Calculated properties

## monoclinic ordered CuSnAs₀.₅PSb₀.₅ (C2, no. 5)
r2SCAN meta-GGA results
density: 5.482 g/cm³
mean distance to the nearest neighbour: 2.380 Å
lattice constant a: 13.00 Å
lattice constant b: 5.640 Å
lattice constant c: 5.676 Å
β of the conventional cell: 114.9 °

## monoclinic ordered Zr₀.₅Ti₀.₅PtSe₃Te (Cm, no. 8)
r2SCAN+D3(BJ) results
density: 7.306 g/cm³
mean distance to the nearest neighbour: 2.593 Å
lattice constant a: 24.06 Å
lattice constant b: 3.775 Å
lattice constant c: 6.542 Å
β of the conventional cell: 105.7 °

## rhombohedral In₃Se₃S (R-3m, no. 166)
r2SCAN meta-GGA results
density: 5.439 g/cm³
mean distance to the nearest neighbour: 2.658 Å
lattice constant a: 8.066 Å
lattice constant c: 19.95 Å
mean distance from S to its 4 nearest neighbours: 2.669 Å
mean distance from Se to its 4 nearest neighbours: 2.762 Å

## monoclinic NbW₂Se₆ (Cm, no. 8)
r2SCAN+D3(BJ) results
density: 8.265 g/cm³
mean distance to the nearest neighbour: 2.537 Å
lattice constant a: 12.94 Å
lattice constant b: 3.357 Å
lattice constant c: 10.07 Å
β of the conventional cell: 120.9 °

## monoclinic Na₂Li₂NpO₅ (Cm, no. 8)
DFT (PBEsol) results
density: 5.415 g/cm³
mean distance to the nearest neighbour: 2.069 Å
lattice constant a: 10.06 Å
lattice constant b: 4.486 Å
lattice constant c: 7.124 Å
β of the conventional cell: 134.1 °

## triclinic La₄BiSb₂Te (P-1, no. 2)
r2SCAN meta-GGA results
density: 6.665 g/cm³
mean distance to the nearest neighbour: 3.265 Å
lattice constant a: 9.281 Å
lattice constant b: 9.282 Å
lattice constant c: 9.283 Å
mean distance from Sb to its 6 nearest neighbours: 3.268 Å

## monoclinic ordered LiAl₀.₅Ga₀.₅Se₂ (Pc, no. 7)
DFT (PBEsol) results
density: 3.817 g/cm³
mean distance to the nearest neighbour: 2.438 Å
lattice constant a: 6.789 Å
lattice constant b: 8.314 Å
lattice constant c: 6.791 Å
β of the conventional cell: 104.5 °

## Zr12C6AsP2Se3 (P-62m)
r2SCAN meta-GGA results
density: 6.549 g/cm³
mean distance to the nearest neighbour: 2.444 Å
lattice constant a: 6.019 Å
lattice constant c: 12.45 Å
mean distance from P to its 6 nearest neighbours: 2.688 Å
mean distance from As to its 6 nearest neighbours: 2.716 Å

## La4Ni4Fe3RuAl8 (I-42m)
DFT (PBEsol) results
density: 6.093 g/cm³
mean distance to the nearest neighbour: 2.556 Å
lattice constant a: 5.984 Å
lattice constant c: 19.41 Å
mean distance from Ru to its 4 nearest neighbours: 2.455 Å
mean distance from Fe to its 4 nearest neighbours: 2.410 Å

## Zr4Ag4Si3Ge5 (I4mm)
r2SCAN meta-GGA results
density: 7.300 g/cm³
mean distance to the nearest neighbour: 2.720 Å
lattice constant a: 5.430 Å
lattice constant c: 19.19 Å
mean distance from Ge to its 8 nearest neighbours: 2.801 Å
mean distance from Si to its 8 nearest neighbours: 2.745 Å

## tetragonal Hf₂MoSi₂ (P4/mbm, no. 127)
r2SCAN meta-GGA results
density: 10.19 g/cm³
mean distance to the nearest neighbour: 2.541 Å
lattice constant a: 6.655 Å
lattice constant c: 3.747 Å
mean distance from Mo to its 4 nearest neighbours: 2.620 Å

## orthorhombic Rh₃PtAl₄ (Pmmm, no. 47)
r2SCAN meta-GGA results
density: 9.388 g/cm³
mean distance to the nearest neighbour: 2.585 Å
mean distance from Rh to its 14 nearest neighbours: 2.775 Å

## Cd2Pb3Sn3S8 (Pmm2)
r2SCAN meta-GGA results
density: 6.207 g/cm³
mean distance to the nearest neighbour: 2.815 Å
lattice constant a: 4.086 Å
lattice constant b: 11.61 Å
lattice constant c: 8.226 Å
mean distance from Pb to its 6 nearest neighbours: 2.960 Å

## tetragonal VWO₄ (I4₁md, no. 109)
r2SCAN meta-GGA results
density: 7.903 g/cm³
mean distance to the nearest neighbour: 1.930 Å
lattice constant a: 6.691 Å
lattice constant c: 5.609 Å
mean distance from V to its 6 nearest neighbours: 1.969 Å
mean distance from W to its 6 nearest neighbours: 1.986 Å

## Mg3CdHgSeTe4 (P1)
r2SCAN meta-GGA results
density: 4.945 g/cm³
mean distance to the nearest neighbour: 2.705 Å
lattice constant a: 6.403 Å
lattice constant b: 7.826 Å
lattice constant c: 7.844 Å
mean distance from Cd to its 4 nearest neighbours: 2.801 Å

## Mg2Sc2Pd3Pt9 (I4/mmm)
r2SCAN meta-GGA results
density: 14.87 g/cm³
mean distance to the nearest neighbour: 2.784 Å
lattice constant a: 5.582 Å
lattice constant c: 15.87 Å
mean distance from Pd to its 12 nearest neighbours: 2.794 Å
mean distance from Pt to its 12 nearest neighbours: 2.796 Å

## Hf3TiV6Mo4 (Cm)
r2SCAN meta-GGA results
density: 9.561 g/cm³
mean distance to the nearest neighbour: 2.623 Å
lattice constant a: 13.18 Å
lattice constant b: 4.435 Å
lattice constant c: 7.712 Å
β of the conventional cell: 101.2 °

## orthorhombic TaFeCo₂As₂ (Pmc2₁, no. 26)
r2SCAN meta-GGA results
density: 10.46 g/cm³
mean distance to the nearest neighbour: 2.396 Å
lattice constant a: 3.689 Å
lattice constant b: 6.976 Å
lattice constant c: 6.225 Å
mean distance from Ta to its 15 nearest neighbours: 2.865 Å

## monoclinic ordered Y₂OsNiSi₀.₅Ge₃.₅ (Cm, no. 8)
r2SCAN meta-GGA results
density: 7.857 g/cm³
mean distance to the nearest neighbour: 2.530 Å
lattice constant a: 8.246 Å
lattice constant b: 8.417 Å
lattice constant c: 8.702 Å
β of the conventional cell: 103.4 °

## monoclinic ordered GaTe₀.₆₂₅S₀.₃₇₅ (Pm, no. 6)
r2SCAN+D3(BJ) results
density: 4.937 g/cm³
mean distance to the nearest neighbour: 2.455 Å
lattice constant a: 6.692 Å
lattice constant b: 3.904 Å
lattice constant c: 16.66 Å
β of the conventional cell: 93.23 °

## tetragonal ordered Cs₂Ba₀.₅Sr₀.₅CdAs₂ (I-42m, no. 121)
r2SCAN meta-GGA results
density: 4.768 g/cm³
mean distance to the nearest neighbour: 3.282 Å
lattice constant a: 7.224 Å
lattice constant c: 17.10 Å
mean distance from Sr to its 4 nearest neighbours: 2.997 Å
mean distance from Ba to its 4 nearest neighbours: 3.105 Å

## hexagonal LaScNi₄ (P6/mmm, no. 191)
r2SCAN meta-GGA results
density: 6.880 g/cm³
mean distance to the nearest neighbour: 2.517 Å
lattice constant a: 3.982 Å
lattice constant c: 7.358 Å
mean distance from Ni to its 7 nearest neighbours: 2.615 Å

## monoclinic ordered GaSe₀.₁₂₅S₀.₈₇₅ (Cm, no. 8)
rev-vdW-DF2 results
density: 4.022 g/cm³
mean distance to the nearest neighbour: 2.358 Å
lattice constant a: 31.87 Å
lattice constant b: 3.626 Å
lattice constant c: 6.276 Å
β of the conventional cell: 101.4 °

## monoclinic MnAg₇AuCu₂ (Cm, no. 8)
DFT (PBEsol) results
density: 11.00 g/cm³
mean distance to the nearest neighbour: 2.722 Å
lattice constant a: 14.26 Å
lattice constant b: 3.971 Å
lattice constant c: 6.295 Å
β of the conventional cell: 106.1 °

## SiO2 (C2/m)
r2SCAN meta-GGA results
density: 4.074 g/cm³
mean distance to the nearest neighbour: 1.769 Å
lattice constant a: 12.88 Å
lattice constant b: 2.674 Å
lattice constant c: 4.271 Å
β of the conventional cell: 92.45 °
observed: SiO2 (amorphous, fused quartz glass): density = 2.2 g/cm³ (293 K)

## Al2SnBr6 (R3)
HSE06+D3 results
density: 3.411 g/cm³
mean distance to the nearest neighbour: 2.441 Å
lattice constant a: 6.904 Å
lattice constant c: 23.08 Å
mean distance from Br to its nearest neighbour: 2.365 Å

## tetragonal Pt₂OCl₂ (I4₁/amd, no. 141)
r2SCAN meta-GGA results
density: 7.599 g/cm³
mean distance to the nearest neighbour: 2.151 Å
lattice constant a: 6.524 Å
lattice constant c: 9.797 Å
mean distance from Pt to its 2 nearest neighbours: 2.040 Å

## tetragonal TaNb₂Si₂ (P4/mbm, no. 127)
r2SCAN meta-GGA results
density: 8.913 g/cm³
mean distance to the nearest neighbour: 2.531 Å
lattice constant a: 6.707 Å
lattice constant c: 3.503 Å
mean distance from Nb to its 4 nearest neighbours: 2.634 Å
mean distance from Ta to its 4 nearest neighbours: 2.641 Å

## triclinic Ta₂NbMo₃Co₁₅Pt₃ (P1, no. 1)
DFT (PBEsol) results
density: 12.71 g/cm³
mean distance to the nearest neighbour: 2.484 Å
lattice constant a: 6.608 Å
lattice constant b: 6.611 Å
lattice constant c: 6.683 Å
mean distance from Ta to its 12 nearest neighbours: 2.601 Å

## monoclinic Ca₂ZrSnP₃N (Pm, no. 6)
r2SCAN meta-GGA results
density: 4.049 g/cm³
mean distance to the nearest neighbour: 2.485 Å
lattice constant a: 6.901 Å
lattice constant b: 3.650 Å
lattice constant c: 6.951 Å
β of the conventional cell: 111.6 °

## monoclinic Pd₅Pt₃Zn₃ (Cm, no. 8)
r2SCAN meta-GGA results
density: 13.49 g/cm³
mean distance to the nearest neighbour: 2.688 Å
lattice constant a: 8.631 Å
lattice constant b: 3.862 Å
lattice constant c: 10.12 Å
β of the conventional cell: 106.5 °

## chalcopyrite copper indium telluride
HSE06 hybrid DFT results
density: 5.889 g/cm³
mean distance to the nearest neighbour: 2.661 Å
lattice constant a: 6.246 Å
lattice constant c: 12.54 Å
mean distance from Te to its 4 nearest neighbours: 2.712 Å
observed: density = 6.1 g/cm³ (chalcopyrite), a = 6.179, c = 12.36 Å (tetragonal)